Computed values

Calculations on LiAgMgSiSe₃Te (space group #1) with HISS+SOC yield an effective mass of electrons of 0.24 mₑ.